First-principles data

MS1 predicts that tetragonal Sc4HfCu5(101) (space group #123) (9.4 Å film) has a work function Φ of 3.60 eV.

LDA gives orthorhombic InAl3As2P2 (space group #25) a calculated VBM–CBM gap of 1.10 eV.

HSE06+D3(BJ) gives a neutral W vacancy (site 1 of 2) in VW2TaS8 (space group P3m1) (36-atom cell, from the pure elements) (remark: doubtful: it includes the strain energy of another functional's geometry) a formation energy of 6.25 eV.

TASK predicts that tetragonal La2AuGa7 (space group #115) has a DOS near E_F (about ±0.4 eV) of 0.230 states/eV per atom.

optPBE-vdW gives monoclinic Sc5Fe (space group #12) a calculated VBM–CBM gap of 0.00 eV.

HSE06+D3(BJ) gives a neutral Mo-on-Nb antisite (site 1 of 2) in orthorhombic Nb2MoVS8 (space group #25) (24-atom cell) a DOS near E_F (about ±0.4 eV) of 0.134 states/eV per atom, an electron spin polarization in an energy window around E_F of 4.24 %, a net spin magnetic moment per cell of 4.014 Bohr magnetons and a maximum site-projected spin moment of 1.420 Bohr magnetons.

MS-B86bl gives rhombohedral RbNa2AsCl6 (space group #148) (remark: doubtful) an electron effective mass of 1.75 m₀.

r2SCAN+rVV10 predicts that S substituting for O in anti-CdI2-type Ti2O (space group P-3m1) (1 in 9) has a DOS near E_F (about ±0.4 eV) of 0.392 states/eV per atom.

MN15-L gives a neutral missing As atom (site 1 of 2) in orthorhombic K2As3 (space group #69) (30-atom cell) a net spin magnetic moment per cell of 1 Bohr magnetons and a maximum site-projected spin moment of 0.169 Bohr magnetons.

HSE06 gives a Zn-for-Ge substitution in tetragonal BaMg2AgGe (space group #107) (1 in 5) (remark: doubtful: it includes the strain energy of another functional's geometry) a substitutional energy of 1.32 eV.

HSE06 gives a Pb-for-Au substitution in monoclinic RbKAuP (space group #11) (1 in 8) (remark: doubtful) a calculated widest gap in the density of states around E_F of 0.570 eV.

PET-OMat-S+D3(BJ) (machine-learned potential) gives hexagonal cesium vanadium trichloride(11-20) (space group #194) (7.2 Å film) (remark: not the ground state) a surface energy per unit area of 0.26 J/m2.

HISS+SOC gives trigonal Na2SrO2(11-20) (space group #164) (7.5 Å film) a valence band maximum below the vacuum level of 4.75 eV.

LDA gives tetragonal RuRh2(001) (space group #139) (17.0 Å film) (remark: doubtful: it includes the strain energy of another functional's geometry) a surface energy per unit area of 2.86 J/m2.

PBEsol gives monoclinic In4AlAs3Sb2(010) (space group #8) (6.5 Å film) a valence band maximum below the vacuum level of 4.91 eV.

HSE06 gives the (11-20) surface of AgCrTe2 (space group R-3m) (5.9 Å film) a maximum site-projected spin moment of 3.696 Bohr magnetons.

r²SCAN predicts that monoclinic Pd2Ag5 (space group #12) has an a of 9.018 Å, a b-axis lattice constant of 4.041 Å and a c-axis lattice parameter of 6.404 Å.

LDA predicts that an ultrathin sheet of rhombohedral CdAt2 (space group #166) (2 layers) has an energy of cleavage of 0.13 J/m2.

LDA gives tetragonal SiGe(001) (space group #91) (9.7 Å film, hydrogen-capped) a calculated VBM–CBM gap of 1.22 eV. Experimentally, Si0.5Ge0.5 (alloy, amorphous) has an optical gap of 1.45 eV (film, hydrogenated a-Si,Ge:H, about 50 at.% Ge, glow discharge, Tauc plot).

HSE06 gives tetragonal Mg9InGa2 (space group #123) a DOS near E_F (about ±0.4 eV) of 0.347 states/eV per atom.

MACE-MPA-0 (machine-learned potential) gives rhombohedral NaLuSe2(11-20) (space group #166) (10.0 Å film) a surface energy per unit area of 0.69 J/m2.

PBEsol predicts that tetragonal HfZrAg (space group #123) has a cell volume per atom of 20.2 A^3/atom.

HISS gives orthorhombic LaO2(010) (space group #38) (5.6 Å film) a calculated VBM–CBM gap of 4.72 eV.

HSE06 predicts that a Cl-for-O substitution (1-fold site) in a sheet of copper sulfate (1 in 16) (remark: not the ground state; doubtful) has an electron affinity of 5.64 eV.

PET-MAD-S 1.6 (machine-learned potential) gives the (100) surface of ZrTa2WC4 (space group I-4m2) (6.7 Å film) a surface energy per unit area of 1.36 J/m2.

rev-vdW-DF2 predicts that triclinic Ge4Te3SSe4 (space group #1) has a mass per unit volume of 4.802 g/cm3, an average distance from each atom to its closest neighbor of 2.431 Å, an a of 6.775 Å, a b-axis lattice constant of 7.517 Å, a c-axis lattice parameter of 7.927 Å and an avg. distance from S to its 2 NNs of 2.268 Å.

r2SCAN+SOC predicts that monoclinic Sr2Pt2Al3 (space group #12) has a DOS near E_F (about ±0.4 eV) of 0.391 states/eV per atom.

HISS predicts that rhombohedral Cu2Sn3(0001) (space group #167) (5.2 Å film) has a work function Φ of 3.98 eV.

HSE06 predicts that trigonal Au2In6Sn (space group #164) (remark: doubtful) has a DOS near E_F (about ±0.4 eV) of 0.273 states/eV per atom.

HSE06 predicts that orthorhombic dibarium silicide(010) (space group #62) (5.3 Å film) has a work function Φ of 1.95 eV.

SevenNet-0 (machine-learned potential) predicts that orthorhombic Co5Ag3 (space group #44) has a K_0 of 142 GPa.

HSE06 gives a (110) surface slab of YPdNiIn (about 9 Å thick, with Tl for the outermost In) a calculated VBM–CBM gap of 0.00 eV.